Simulation summary

formula & symmetry & case & theory & remark & result \\
\hline
Zn$_2$SiO$_4$ in non-crystalline form & - & reaction Si-O + HF → Si-F + H-O of one molecule with one Si-O bond, typical-bond average, N = 3 & r2SCAN on r2SCAN+rVV10 geometries & the same calculation in r2SCAN+rVV10 missed its lab check on reaction energies; a learned potential made the glass; the search is unsure in glasses with a metal; many such bonds gave no path; at some sites the attacked bond doesn't fully break & reaction energy (from the free gas and the empty glass, negative if favourable) -0.13 eV \\
amorphous InGaZnO4 & - & Zn atom (bonded to 4 O; to 5 O without the defect; 3.50 Å from the defect) at an O vacancy holding one H (charge -1; as H on metal; the missing O was bonded to 1 In, 2 Ga and 1 Zn; nearest metals Zn at 1.8 Å, Ga at 2.2 Å, Ga at 2.4 Å, In at 2.5 Å and Ga at 2.9 Å) & HSE06 on r2SCAN geometries & such values missed their lab check; a learned potential made the glass; it may ionize in a larger cell; metals trap two of the electrons, and in HSE06 such forms are almost never as stable as charge +1; includes a lasting rearrangement of the glass & quadrupole coupling C_Q of ⁶⁷Zn 23.5 MHz \\
*SiH$_3$N(C(CH$_3$)(NCH$_3$))(CH$_3$) → *Me-amd + *SiH$_3$ on CoSi$_2$(111) (Si-term.) & - & Me-amd: N,N'-dimethylacetamidinate & RPBE//rev-vdW-DF2 & the reactant is unbound in this method, so this means little & activation barrier from the adsorbed reactant 0.99 eV \\
LaCuAl3 & I4mm & r2SCAN structure & DFT-HSE06 & - & product ρλ of resistivity and mean free path (constant mean free path, along a) 18.7 ×10⁻¹⁶ Ω m²; product ρλ of resistivity and mean free path (constant mean free path, along c) 24.2 ×10⁻¹⁶ Ω m²; product ρλ of resistivity and mean free path (constant mean free path, from the conductivity's mean over directions) 20.2 ×10⁻¹⁶ Ω m² \\
4H-SiC (P63mc) with a substitutional N concentration of 3.0×10²¹/cm³ (6.25% of C lattice sites) & - & dopants: neutral and periodic, site: quasi-cubic, neighbors: 4 Si, lattice: undoped r2SCAN, site symmetry: 3m, SOC: off & LAK on r2SCAN geometries & the same calculation in HSE06 missed its lab check; another form is close in energy, and other methods may prefer it & optical effective mass along c (undoped host with as many electrons in rigid bands) 1.39 m_e; optical effective mass perpendicular to c (undoped host with as many electrons in rigid bands) 0.398 m_e \\
the gas-phase dissociation RhF2Cl⁺ → RhF2 + Cl⁺ & - & - & ωB97M-V//ωB97X-D3(BJ) & not checked against measurements & dissociation energy at 0 K 3.78 eV \\
amorphous In-Ga-Zn oxide (In:Ga:Zn = 2:1:1) & - & Ga atom (bonded to 5 O; to 4 O without the defect; 2.38 Å from the defect) at interstitial H (charge +1; as a hydroxyl; nearest metals Ga at 2.4 Å, In at 2.7 Å, In at 2.8 Å, Ga at 2.9 Å and Zn at 3.0 Å) & HSE06 on r2SCAN geometries & such values missed their lab check; a learned potential made the glass & quadrupole coupling C_Q of ⁷¹Ga -16.0 MHz \\
a-TiO$_2$ slab with 4.1 surface OH per nm² & - & tetrakis(dimethylamido)hafnium adsorbed on a full inhibitor layer of butanethiol (bound by BuSH + OH* → C4H9S* + H2O; 2.7 per nm²), less one molecule per cell,, 1.46 nm² supercell & r2SCAN+rVV10 & one patch of a glass that a learned potential made & shortest distance from the molecule's Hf to an inhibitor's S 2.71 Å; shortest distance from the molecule's N to the surface's Ti 2.13 Å; height of the precursor's Hf above the undisturbed layer's top heavy atom 0.6 Å; net Bader charge of the adsorbed molecule 0.15 e \\
hydrogen interstitial defect in amorphous In-Ga-Zn oxide of metal composition In:Ga:Zn = 2:1:3 & - & mean over samples & DD-PBE0 + transition-state theory with r2SCAN prefactors & a learned potential made the glass; the activation energy is too high, to judge by measurements & activation energy of the defect's diffusivity (charge +1, 100 to 400 °C) 1.31 eV \\
α-gallium oxide & - & iron atom occupying a gallium lattice site & DFT-HSE06 & a charge may not be stable; this method missed its lab check on levels & zero phonon line (electron capture at charge +1) 3.68 eV; relaxation energy (electron capture at charge +1) 1.19 eV; mean phonon energy (electron capture at charge +1) 78 meV; lower bound on the Huang Rhys factor (electron capture at charge +1) 15.3; classical barrier to nonradiative capture (electron capture at charge +1) 1.32 eV; emission peak if radiative (electron capture at charge +1) 2.50 eV \\
isolated system of one neutral magnesium atom and one neutral niobium atom & - & lowest-lying state found, measured from the free-atom dissociation limit & scalar-relativistic Hartree-Fock & not checked against measurements & interaction energy (0.2 Å apart) 9247.7 eV; interaction energy (0.25 Å apart) 5715.0 eV; interaction energy (0.3 Å apart) 3723.0 eV; interaction energy (0.35 Å apart) 2554.1 eV; interaction energy (0.4 Å apart) 1832.6 eV; interaction energy (0.45 Å apart) 1353.8 eV \\
silanol-terminated SiO$_2$ (α-cristobalite, (101) face) with 4.9 single ≡Si–OH sites per nm² & - & C atom (in C6H20HfN3O3Sn; bonded to 3 H and N; C-N 1.45 Å; one of 4 alike) of the adsorbed product of the step Sn-O-H* + Hf(NMe2)4 → Sn-O-Hf(NMe2)3* + HNMe2 (earlier: SnCl4 binds at O-H and loses Cl as HCl, then H2O replaces the grafted group's Cl with OH, releasing HCl (three times)), surface concentration Γ = 0.61 nm⁻² & HSE06 ΔSCF on r2SCAN+rVV10 geometries & not checked against measurements; the product may have lower forms & core-level C 1s binding-energy shift (relative to C bonded to 3 H and N in gaseous Hf(NMe2)4) 0.11 eV \\
cleavage of the Si–Si bond in the Si cluster model SiH$_2$(OH)-Si(SiH$_3$)$_3$ by aqueous OH⁻ & - & 3 added explicit waters, c(etchant) = 1 mol/L, along the associative path & PBE0-D3(BJ)/SMD//B3LYP-D4 & this method missed its lab check & Gibbs energy of the reactant complex relative to the separated reactants (25 °C) -21.7 kJ/mol; Gibbs energy of the first transition state relative to the separated reactants (Si-O forms, 25 °C) 42.5 kJ/mol; Gibbs energy of the first intermediate relative to the separated reactants (adduct, 25 °C) 3.1 kJ/mol; Gibbs energy of the second intermediate relative to the separated reactants (with the bond broken and a new group on the center, 25 °C) -40.4 kJ/mol; Gibbs energy of the third transition state relative to the separated reactants (H transfer, 25 °C) -21.8 kJ/mol; Gibbs energy of the product complex relative to the separated reactants (25 °C) -72.5 kJ/mol \\
gas-phase ion-pair formation e⁻ + c-C4H3F5 → C4H2F5⁺ (SMILES FC1[CH]C(F)(F)C1(F)F) (rearranged) + H⁻ + e⁻ & - & parent molecule: 1,1,2,2,3-pentafluorocyclobutane & r2SCAN-D4//ωB97X-D3(BJ) & not checked against measurements & thermochemical threshold energy at 0 K 11.41 eV \\
tetragonal YZnSn$_2$ & #129 & r²SCAN geometry & r2SCAN+SOC + Boltzmann transport with a constant mean free path & the same calculation in r2SCAN missed its lab check & apparent carrier density from the size of the mean Hall coefficient at 295 K 2.02 ×10²² cm⁻³; Hall mobility at 295 K per nm of mean free path 1.88 cm²/(V s) \\
CH$_3$CH$_2$CH on the Si/Ti-terminated C54 TiSi$_2$(131) surface (a < b < c setting) & - & - & rev-vdW-DF2 & - & shortest bond from adsorbate C to surface Si 1.88 Å; shortest bond from adsorbate C to surface Ti 2.23 Å; shortest bond from adsorbate H to surface Ti 2.01 Å; longest C-H bond length within the adsorbate 1.15 Å; longest C-C bond length within the adsorbate 1.53 Å \\
SiH adsorbate on NiSi$_2$(111), Si-terminated & - & - & rev-vdW-DF2 & - & shortest bond from adsorbate Si to surface Si 2.38 Å; shortest bond from adsorbate Si to surface Ni 2.42 Å; Si-H bond length within the adsorbate 1.51 Å \\
saturated AlN(10$\bar{1}$0) with one Al–NH$_2$ bond per topmost Al and one N–H bond per topmost N & - & band of the antisymmetric N-H stretch of weakly hydrogen-bonded NH2 bonded to Al (6 modes per cell) at the reacting site before the step N-H* + HfCl4 → N-HfCl3* + HCl, cell area 0.9 nm² & r2SCAN+rVV10 & - & mean length of the stretching bonds 1.013 Å; Cartesian force constant between the bond's two atoms (along the bond) 41.3 eV/Å² \\
L21 Ni$_2$TaAl & - & r²SCAN geometry & LAK & the lattice has imaginary phonons at 295 K in one or more functionals & mean Fermi velocity 4.32 ×10⁵ m/s \\
a Si vacancy near the interface of pseudomorphic Si0.75Ge0.25 on Si(001) & - & 2.1 Å into the Si0.75Ge0.25 from interface 1, at a site bonded to 4 Si & TASK & one site in one model; shallow levels aren't counted; a nearby site is lower; a lower state of another sort isn't counted & stable charge with the Fermi level at the VBM of Si0.75Ge0.25 0.00 e; stable charge with the Fermi level at the CBM of Si0.75Ge0.25 -2 e \\
O⁻ formation from gaseous COCl$_2$ by electron-induced ion-pair dissociation, leaving CCl$_2$⁺ & - & - & CCSD(T)//ωB97X-D3(BJ) & not checked against measurements & thermochemical threshold energy at 0 K 14.94 eV \\
aqueous reaction NH3 + Ga(OH)2(NHGa(OH)2(H2O))(H2O) → Ga(OH)2(NH2)(H2O) + Ga(OH)2(NH2)(H2O) & - & undissociated solutes at 1 mol L⁻¹ in pure water, no explicit solvent molecules & ωB97M-V/SMD//B3LYP-D4 & checked against only a few measurements & Gibbs energy of reaction at 25 °C -52.2 kJ/mol; electronic energy of reaction -35.0 kJ/mol \\
Cl-covered cubic TaN(100) at a coverage of 2.6 Cl atoms/nm², starting from the clean surface & - & 0.77 nm² surface cell & r2SCAN+rVV10 & the starting surface has a lower form & number of broken back bonds in the cell 0.0 \\
gas-phase dissociative electron attachment e⁻ + Te(OH)(OEt) → Te(OEt) + OH⁻ & - & - & ωB97M-V//ωB97X-D3(BJ) & not checked against measurements & thermochemical threshold energy at 0 K 1.12 eV \\